Calculated properties

Crystal, Case, Method, Remark, "Length of the N atom's shortest bond, to Al [Å]"
"N_i in an amorphous-Al₂O₃ stack bounded by Mo(110) electrodes, with 6.2 more O atoms per nm²", "z = 6.8 Å from the electrode's outer plane, interface 1, within a-Al₂O₃, 8.9×10¹³ cm⁻²", r2SCAN, one site in one model, 1.790